Simulation summary

The point defect Hf_Ti× in Hf2Ti2VN5 in R-3m (40-atom cell) was studied in HSE, where its density of states within about 0.4 eV of the Fermi energy equals 0.308 states/eV per atom. Ge substituting for C (site 3 of 3) in 6H-SiC in P63mc (1 in 24) was studied in HSE (remark: doubtful: it includes the strain energy of another functional's geometry), where its substitutional energy equals 5.24 eV. The point defect V_In× (site 1 of 7) in In7P4As3 in Cm (42-atom cell) was studied in r²SCAN, where its mean outward displacement of first-shell atoms from the defect site equals -0.220 Å and its largest host-atom relaxation distance equals 0.399 Å. Ca2Zn3 in Immm was studied in BLYP, where its formation energy per atom equals -0.37 eV/atom.